Computed values

rev-vdW-DF2 run on atomic Cl adsorbed on Ru/Si-terminated CsCl-type RuSi(110) precovered with 16.5 Ru per nm², simulation cell of 0.97 nm² in the surface plane (remark: this method missed its lab check on clean surfaces; the surface itself rearranges; the program warned about an electronic state) finished: adsorption energy (negative values indicate binding) = -4.20 eV, ΔE_ads relative to the clean surface (positive = weaker adsorption) = -1.15 eV
PBEsol on HSE06 geometries run on HfO2 [Pca21], Ti on Hf's site, charge -2, spin 1, about C1 symmetry, nucleus: O with 2 Hf at 2.03 to 2.04 Å and 1 Ti at 2.15 Å, 2.15 Å from the atom with the most spin (remark: the electron may be partly the host's own; the sign means little, as η is near 1) finished: ¹⁷O quadrupole coupling constant = 1.24 MHz
GGA-PBEsol run on low-cristobalite SiO₂(101) (single-silanol coverage: 4.9 nm⁻²), band of the bend of OH bonded to Si (the 3rd highest in wavenumber of 3 such; one mode per cell) at the reacting site before the step Ge-O-H* + Hf(NMe2)4 → Ge-O-Hf(NMe2)3* + HNMe2 (earlier: GeCl4 binds at O-H and loses Cl as HCl, then H2O replaces the grafted group's Cl with OH, releasing HCl (three times)), lateral cell size 1.6 nm² (remark: such values missed their lab check in r2SCAN+rVV10) finished: harm. freq. = 941 cm⁻¹
PBE0-D3(BJ)/SMD//B3LYP-D4 run on aqueous oxidation of the Si-Si bond of SiH(NH2)2-SiH3 (a cluster model of silicon-rich nitride) by H2O2, stepwise oxidation mechanism, 3 additional explicit waters, etchant concentration 1 mol/L (remark: this method missed its lab check; the change with temperature is unreliable; rough, as its top isn't a saddle) finished: lg(k/s⁻¹) per bond from Eyring theory at 80 °C and c(etchant) = 1 mol/L = 3.4